GGA-PBE run on Hf2MoN3 (space group P-3m1), +1.2% biaxial strain in the (0001) plane finished: atomic volume = 11.3 Å^3/atom
SevenNet-0 (machine-learned potential) run on tetragonal GaIn2P3 (space group No. 119), -1% biaxial strain in the (001) plane finished: atomic volume = 24.2 Å^3/atom
GGA-PBE run on trigonal ZrSiC2 (space group No. 156) finished: atomic volume = 13.4 Å^3/atom
PET-MAD-S 1.6+D3(BJ) (machine-learned potential) run on monoclinic AuSbV2O7 (space group No. 5), +3% biaxial strain in the (001) plane finished: atomic volume = 14.8 Å^3/atom